With PW91, we obtain for GaAlPSb (R3m) a formation energy from the elements of -0.32 eV per atom.